Calculated properties

According to HSE06 hybrid DFT, VSbO2Br in P21/m has a calculated VBM–CBM gap of 2.99 eV.
At the r²SCAN+rVV10 level, LuCmTe3 in Cmcm shows a maximum integrated spin magnetization within an atomic sphere of 6.86 Bohr magnetons.
At the r2SCAN meta-GGA level, Ce2RhIn8 in P4/mmm (remark: metallic, and in good metals electrons carry most of the heat) shows a B/G of 1.62, a longitudinal wave speed cL of 3.88 km s⁻¹, a transverse sound velocity of 2.26 km s⁻¹, a mean sound velocity vm of 2.51 km s⁻¹, a Debye temperature TD of 257 K and a minimum phonon thermal conductivity of 0.55 W/m-K.
At the r²SCAN+U level, PbMnCr2O8 in C2/m shows a me* of 2.00 m_e.
At the r²SCAN+rVV10 level, Ni2FeTe6 in C2/m shows a maximum integrated spin magnetization within an atomic sphere of 1.70 Bohr magnetons.
At the r2SCAN meta-GGA level, Rh3H8 in Pm-3m shows a bare plasma frequency ωpl of 3.83 eV, an rms electron group velocity at EF of 3.65 ×10⁵ m/s and a ρ0λ product of 13.5 ×10⁻¹⁶ Ω m².
According to r2SCAN meta-GGA, NbV2Ir in P4_2/mmc has a V quadrupolar coupling constant CQ (absolute value) of 1.59 MHz and a highest ν_NQR(V) of 0.340 MHz.
At the r2SCAN meta-GGA level, Y3RhSn3 in C2/m shows a 11 component of the elastic stiffness tensor in Voigt notation of 149 GPa, a 12 component of the elastic stiffness tensor in Voigt notation of 52.0 GPa, a 13 component of the elastic stiffness tensor in Voigt notation of 41.8 GPa, a 22 component of the elastic stiffness tensor in Voigt notation of 129 GPa, a 23 component of the elastic stiffness tensor in Voigt notation of 72.6 GPa and a 33 component of the elastic stiffness tensor in Voigt notation of 132 GPa.
According to r2SCAN meta-GGA, HfNbFeSi2 in C2/m has a mean atoms-in-molecules (AIM) charge on Hf of 1.58 e, a mean atoms-in-molecules (AIM) charge on Nb of 0.93 e, a mean atoms-in-molecules (AIM) charge on Fe of -0.67 e and a mean atoms-in-molecules (AIM) charge on Si of -0.91 e.
At the r2SCAN meta-GGA level, TiCr3Ga2C2 in P3m1 shows an average atomic basin volume of titanium from Bader analysis of 9.6 Å^3, an average atomic basin volume of chromium from Bader analysis of 9.9 Å^3, an average atomic basin volume of gallium from Bader analysis of 18.9 Å^3 and an average atomic basin volume of carbon from Bader analysis of 10.8 Å^3.
At the r²SCAN shifted to the HSE06 gap level, LiAlCl4 in P2_1/c shows a refractive index n along [010] at λ = 589 nm of 1.64, an index of refraction at 589 nm for light polarized 34° from the c-axis of 1.65 and an index of refraction at 589 nm along a principal axis tilted 37° from a of 1.66.
At the r2SCAN meta-GGA level, HfTi5 in P-62m shows a calculated VBM–CBM gap of 0.00 eV.
According to r²SCAN + spin-orbit coupling, V2CuSb3 in P-4m2 has a MCA constant of -1.67 MJ/m³, a MAE of -0.58 meV per magnetic atom and a spin-only magnetisation of 0.22 T.
At the r²SCAN+rVV10 level, phosphammite ((NH4)2HPO4) shows a formation energy of -1.10 eV atom⁻¹. As measured, it has a formation enthalpy of -1566.9 kJ/mol, or -1.015 eV/atom (298 K).
At the r2SCAN meta-GGA level, Zr8Sn4CN3 in P-3m1 shows a σ_abs/V for a small spherical nanoparticle in water at λ = 400–700 nm of 15 μm²/μm³ and a σ_abs/V for a small spherical nanoparticle in water at λ = 700–1350 nm of 6.4 μm²/μm³.
According to r2SCAN meta-GGA, Fe5Ni4 in I4/mmm has a principal EFG component Vzz at the Ni site of 0.65 ×10²¹ V/m², an asymmetry parameter η of the Ni EFG tensor of 0.17, a Ni quadrupolar coupling constant CQ (absolute value) of 2.55 MHz and a highest ν_NQR(Ni) of 1.28 MHz.